Formula, Symmetry, System, Theory, Remark, Result
bare Cu(111), -, "Br atom (in Br3Si; bonded to Si, and to Cu of the surface; one of 2 alike) of reacted SiBr4 (split into Br3Si (on Cu) and Br (on Cu)), coverage 1.14 per nm²", r²SCAN+rVV10, other products may be lower, bromine–silicon bond length 2.32 Å; Br(adsorbate)-Cu(surface) bond distance 2.86 Å; height above the topmost non-hydrogen atom of the adsorbate-free surface 2.8 Å
"Ti-substituted Pca2₁ Hf₀.₅Zr₀.₅O₂, 6.25% of cation sites", -, "clamped to the polar phase's (111) plane at -3% biaxial strain, in its own lowest orientation, one quasi-random Hf15Zr15Ti2O64 cell", r²SCAN+rVV10, -, average effective coordination number of O 3.4; average bond length l_av of O 2.105 Å
the aqueous cleavage of the Si-O bond of Si(OH)3-OAs(OH)2 (a cluster model of arsenic-doped oxide) by HF with H3O⁺, -, "3 further explicit waters, etchant at 1 mol/L, its parts already together, associative path", PBE0-D3(BJ)/SMD//B3LYP-D4, this method missed its lab check; the change with temperature is unreliable, per-bond log10 TST rate (rate in s⁻¹) for 1 M preassociated etchant at T = 80 °C 3.5
substitutional P on Si sites at the (114)[1-10] symmetric tilt grain boundary of C11b-MoSi₂, -, one solute atom per 0.81 nm², PBEsol, not checked against measurements; the fracture surfaces are metastable, "Rice-Wang change in work of separation per solute atom, solute at its most stable site on either fracture surface (negative if embrittling) -0.38 eV"
H adatom on Mo(110) already carrying 2.9 (CH₃)₃CN species/nm², -, 1.75 nm² cell, rev-vdW-DF2, -, q_ads (Bader) -0.46 e; adsorbate-induced work function change 0.00 eV; highest harmonic vibrational frequency of the adsorbate 1198 cm^-1
silver, "Fm-3m, No. 225", "Oᵢ center, under 1 bar of O2, if no compound forms", PBEsol on rescaled r²SCAN geometries, the same calculation in r2SCAN missed its lab check on heats of solution, base-10 logarithm of the solid solubility of oxygen at 100 °C in atoms per matrix atom -8.2; base-10 logarithm of the solid solubility of oxygen at 400 °C in atoms per matrix atom -6.5; base-10 logarithm of the solid solubility of oxygen at 800 °C in atoms per matrix atom -5.6
gas-phase ion-pair formation e⁻ + SnH3(OiPr) → SnH3⁻ + OiPr⁺ (rearranged) + e⁻, -, -, B2GP-PLYP-D3(BJ)//ωB97X-D3(BJ), not checked against measurements, thermochemical onset at 0 K 7.17 eV
reactant adduct of the vapor-phase abstraction step ZrF₄ + CH₃ → ZrF₃ + CH₃F, -, doublet, PBE0-D3(BJ)//ωB97X-D3(BJ), not checked against measurements, relative enthalpy at 298 K (vs. separated reactants) -18.2 kJ mol⁻¹
first transition state in the aqueous cleavage of the Si-N bond of Si(OSi(OH)3)(OH)2-NHSiH3 (a cluster model of nitride with silica on it) by H3PO4, -, "3 further explicit waters, etchant at 1 mol/L, associative path; at this point: Si-O forms", ωB97M-V/SMD//B3LYP-D4, -, Wiberg bond index of the Si–N bond to the leaving group 0.55; IAO net charge q(Si) of the central atom 1.91 e; leaving-nitrogen IAO charge -0.94 e; Wiberg bond order of the Si–O bond being formed 0.08
F on O's site in amorphous In-Zn oxide (In:Zn = 2:1), -, "at an O site originally bonded to In at 2.05 Å, In at 2.10 Å, In at 2.20 Å, In at 2.34 Å, Fermi level at the conduction band minimum, against ½F2 and ½O2", r2SCAN, a learned potential made the glass; not checked against measurements; one site in one model, formation energy in charge state +1 -2.33 eV
ZrO₂ in the tetragonal P42/nmc phase with 3.12% zinc and 3.12% molybdenum substitution on the cation sublattice, -, "stress-free, one quasi-random Zr30ZnMoO64 cell", PBEsol, the same calculation in r2SCAN+rVV10 missed its lab check, mean static dielectric constant at fixed strain 48.6; lowest eigenvalue of the clamped static dielectric tensor 21.0; intermediate principal value of the clamped static dielectric tensor 60.6; largest principal static dielectric constant at fixed strain 64.2
amorphous InGaZnO4 (cooled at 270 K/ps), -, "O atom (bonded to 4 In; to 3 In without the defect; 3.07 Å from the defect) at an O vacancy holding one H (charge +1; as H on metal; the missing O was bonded to 1 In, 1 Ga and 2 Zn; nearest metals Zn at 1.6 Å, In at 2.2 Å, Zn at 2.6 Å, Ga at 3.1 Å and In at 3.4 Å)", r2SCAN, such values missed their lab check; a learned potential made the glass; includes a lasting rearrangement of the glass, C_Q (e²qQ/h) of ¹⁷O 3.07 MHz; asymmetry parameter η of the electric field gradient tensor 0.85
2H-tungsten diselenide, -, Cl_Se center, DD-RSH-CAM, not converged with the cell's size; this method missed its lab check on levels, FWHM at 300 K of the luminescence from hole capture by a centre of charge 0 0.24 eV
bare W(110) surface, -, "reaction HfCp(OMe)3 → C8H13HfO3* + H* (by C-H scission; HfCp(OMe)3 = (cyclopentadienyl)trimethoxohafnium) at a full inhibitor layer of butanethiol (bound by BuSH → C4H9* + S* + ½ H2; 2.7 per nm²), 1.48 nm² cell, gas at 10 Pa", transition-state theory on r²SCAN+rVV10, not checked against measurements; with estimated vibrations, "Arrhenius activation energy at 250 °C, relative to the adsorbed state 1.00 eV; log₁₀ of the Arrhenius prefactor for the surface reaction starting from the adsorbed state, in s⁻¹, at 250 °C 7.1; log10 of the surface reaction rate constant relative to the adsorbed state, k in s⁻¹, T = 250 °C -2.6; log k_b (base 10, backward reaction, s⁻¹) at 250 °C 1.4; log10 of the reactive sticking probability at 250 °C -13.4"
the gas-phase dissociative ionization e⁻ + 4-CF3C6H4NH2 → C7H5F3N⁺ (SMILES [NH]c1ccc(C(F)(F)F)cc1) + H + 2 e⁻, -, parent molecule: 4-(trifluoromethyl)aniline, PBE0-D3(BJ)//ωB97X-D3(BJ), -, thermochemical onset at 0 K 12.40 eV
wurtzite GaN doped with 8.33% Lu on the cation sites, -, "(0001) film at +2% biaxial strain, one quasi-random Ga44Lu4N48 cell, uniform polarization reversal through the layered hexagonal structure", r2SCAN, the same calculation in r2SCAN+rVV10 missed its lab check; real films switch at far lower fields, "E_c (intrinsic, max. path slope, forward) 34.2 MV/cm; intrinsic coercive field for backward switching, from the steepest slope of the energy path 34.4 MV/cm"
gaseous BH3(PMe3), -, name: trihydrido(trimethylphosphine)boron, ωB97M-V//ωB97X-D3(BJ), not checked against measurements, first vertical ionization energy 9.97 eV; first adiabatic ionization energy 8.73 eV
alpha-quartz silica, "P3₂21, No. 154", "Mg_Si-Vac_O pair, in its lowest form at each charge", DD-r²SCAN, not checked against measurements, relaxation volume in charge state -1 with the Fermi level at the valence band maximum 17.4 Å³; Ω_rel for q = -1 with E_F at the conduction-band minimum -3.3 Å³
gas-phase ion-pair formation e⁻ + Rh(cod) → Rh⁻ + cod⁺ + e⁻, -, "cod: 1,5-cyclooctadiene", PBE0-D3(BJ)//ωB97X-D3(BJ), not checked against measurements; an atom's spin-orbit lowering may be too small, thermochemical onset at 0 K 10.25 eV
NO-for-Se substitution in a suspended 2H-MoSe₂ monolayer, -, -, HSE06, the same atoms are lower as another defect; such values missed their lab check, donor level (+1/0) above E_v 0.14 eV; donor level (+1/0) below E_c 1.84 eV; (+1/0) charge transition level relative to the vacuum level -5.58 eV; acceptor level (0/−1) above E_v 1.17 eV; acceptor level (0/−1) below E_c 0.81 eV; (0/-1) charge transition level relative to the vacuum level -4.56 eV
amorphous 1:1:4 indium-gallium-zinc oxide, -, "O atom (bonded to 1 In, 2 Ga and 1 Zn; 2.70 Å from the defect) at interstitial H (charge -1; as H on metal; nearest metals Zn at 1.7 Å, In at 1.8 Å, Zn at 2.6 Å, Ga at 3.2 Å and Zn at 3.2 Å)", r2SCAN, "not checked against measurements; a learned potential made the glass; usually not the lowest form at this charge; without the cell's charged background, about 0.2 eV higher per unit of positive charge; with the core hole its sign may differ", initial-state contribution to the O 1s binding energy shift from the average over O atoms in the defect-free film 0.20 eV; initial-state chemical shift of the O 1s XPS binding energy from the same atom's defect-free value -0.07 eV
an isolated pair of neutral B and Hf atoms, -, "lowest electronic state found, spin-unrestricted", scalar-relativistic Hartree-Fock, unlike r2SCAN's, 2M_S at R = 0.3 Å 3; 2M_S at R = 1.6 Å 3; 2M_S at R = 1.8 Å 5
the reaction Ir(CH2CHCHCH2)(Cp)* → Ir(CH2CHCCH2)(Cp)* + H* on Ir(111), -, -, RPBE//rev-vdW-DF2, this method puts whole depositions too far uphill, reaction energy with each species adsorbed separately -2.21 eV
Pd grain boundary diffusion along the Σ9 (221)[1-10] symmetric tilt boundary in fcc Au, -, -, r2SCAN, this method missed its lab check; may depend on the cell's width, "activation energy in the easiest direction minus the bulk value -0.29 eV; Q_gb − Q_v + E_seg (minimum over directions, E_seg < 0 for segregation) -0.25 eV"